compound	space group	case	functional	remark	result
SrBiO2Br	P21/m	Ti substituting for Bi, 1 in 6	PBEsol+U	-	net spin moment of the cell 0.999 μB; largest spin moment on one atom 0.789 μB
LaPdIn	P-62m	(10-10) surface, 19.7 Å film	r2SCAN meta-GGA	-	surface energy 1.1 J/m2
RbTeF6	-	(11-20) surface slab, ≈8-Å-thick layer with the outermost F substituted by Cl, indices in the ordered crystal's lattice basis	r2SCAN meta-GGA	doubtful: the average over energy may be far from the value at the Fermi level itself, and can even change the other way	density of states within about 0.2 eV of the Fermi level 0.681 states/eV per atom
La2AuZn4Al3	P-4m2	-	HSE12s	-	density of states within about 0.4 eV of the Fermi level 0.400 states/eV per atom
KCdCl3	Imma	Ga substituting for Cd, 1 in 6	DFT (PBEsol)	-	lattice constant a 7.190 Å; lattice constant b 10.07 Å; lattice constant c 7.233 Å; mean distance from the doped site to its 6 nearest neighbours 2.504 Å; change in volume per atom -0.533 %
La2InGe	Amm2	-	r2SCAN meta-GGA	-	volume 30 Å³/atom
hexagonal Ta2N	P-31m	-	HISS+SOC	-	density of states within about 0.4 eV of the Fermi level 0.275 states/eV per atom
Pd6Au2Ag	C2/m	-	HSE06 hybrid DFT	-	calculated band gap 0.0 eV
Ba4Pt4In2SnPbGe8	I4mm	-	r2SCAN meta-GGA	-	density 8.634 g/cm³; mean distance to the nearest neighbour 2.777 Å; mean distance from Sn to its 5 nearest neighbours 2.815 Å; mean distance from Pb to its 5 nearest neighbours 2.888 Å
AgNCO	R-3	point defect Cr_Ag, 1 out of 6	r2SCAN meta-GGA	-	net spin moment of the cell 5 μB; largest spin moment on one atom 3.601 μB
Ca3MgAg2	P4/mmm	-	vdW-DF2	-	density of states within about 0.4 eV of the Fermi level 0.767 states/eV per atom
BaMgS2	Pmmn	-	mBEEF	-	mean electron mass 0.52 m_e
Ir3Co	Pmmm	neutral point defect Co_Ir (next to 2 Co and 10 Ir), 32-atom supercell	DFT (PBEsol)	-	density of states within about 0.4 eV of the Fermi level 1.165 states/eV per atom; spin polarisation near the Fermi level -5.81 %; net spin moment of the cell 11.51 μB; largest spin moment on one atom 1.317 μB
RaCuB2O5	C2	point defect Al_Cu, with 20% aluminum	HSE06 hybrid DFT	doubtful: the cell's symmetry or starting geometry may have kept it from a lower structure	calculated widest gap near the Fermi level 2.550 eV
SrCu4As2	P4_2/mnm	neutral point defect Va_Sr, 28-atom supercell	DFT (PBEsol)	-	density of states within about 0.4 eV of the Fermi level 0.320 states/eV per atom
NbS	P-3m1	point defect Mo_Nb, 1 out of 18	DFT (PBEsol)	-	density of states within about 0.4 eV of the Fermi level 0.611 states/eV per atom